At the r²SCAN+U level, Sr2BiFeO6 in Fm-3m, #225 shows an E_f of -2.15 eV/atom.
According to DFT-HSE06, LiMgTaO4 in Cmcm, #63 has a volume of 11.6 Å^3/atom.
According to r²SCAN+rVV10, KVHCl2 in Cmcm, #63 has a site magnetic moment (max.) of 1.79 Bohr magnetons, a Js of 0.00 T and an energy of the lowest non-ferromagnetic order relative to the ferromagnetic state of -281 meV per magnetic atom.
According to DFT-r2SCAN, Li2MgZrO4 in I-4m2 has a theoretical density of 4.05 g/cm3, an energy relative to competing phases of 15 meV per atom and an atomisation energy per atom of 5.69 eV/atom.
According to DFT-PBE, KZr2N3 in I4/mmm, #139 has a volume of 15.9 Å^3/atom.
At the DFT-r2SCAN level, CaNi3SiB in P6/mmm, #191 shows a theoretical density of 5.67 g/cm3, an energy relative to competing phases of -8 meV per atom, an atomisation energy per atom of 4.99 eV/atom and an electronic DOS g(EF) of 0.35 per eV per atom.
According to DFT-r2SCAN, Na4Cu3MnO10(O2) in P1, #1 has a site magnetic moment (max.) of 0.57 Bohr magnetons, a Js of 0.08 T, a Fermi-level spin polarization magnitude of 51 % and an energy of the lowest non-ferromagnetic order relative to the ferromagnetic state of 2 meV per magnetic atom.
According to DFT-HSE06, GaI3 in Cmcm has a computed smallest direct gap of 3.40 eV.
At the DFT-r2SCAN level, V5InC4 in R-3m, #166 shows a volume of 10.7 Å^3/atom.
At the HSE06+D3 level, Tl2Hg3Se4 in C2/c, #15 shows a net magnetic moment μ of 0.00 μB per atom.
According to r²SCAN+U, VOCl2 in Ama2 has an E_f of -1.74 eV/atom. When VOCl2 (Immm) is measured, the formation enthalpy is -165 kcal/mol, or -1.789 eV/atom (298 K).
According to DFT-r2SCAN, Ba8YNi in P-3m1, #164 has a site magnetic moment (max.) of 0.11 Bohr magnetons, a Js of 0.00 T, a Fermi-level spin polarization magnitude of 21 % and an energy of the lowest non-ferromagnetic order relative to the ferromagnetic state of 56 meV per magnetic atom.
According to r²SCAN+U+rVV10, MoO(OH)2·H2O in Pc, #7 has an E_f of -1.32 eV/atom.
At the DFT-PBEsol level, Li5CSe2 in C2/m shows an E_f of -0.91 eV/atom.
At the DFT-PBEsol level, MoMnP in P-62m, #189 shows an average linear CTE at 300 K from full quasi-harmonic PBEsol calculations of 7.6 10⁻⁶/K and a fraction of the positive contribution to thermal expansion canceled by modes with negative Grüneisen parameters at 300 K (PBEsol) of 0.0 %.
At the DFT-r2SCAN level, KCoMn2S4 in P2/c, #13 (remark: the magnetic order is undecided) shows a net magnetic moment μ of 0.75 μB per atom.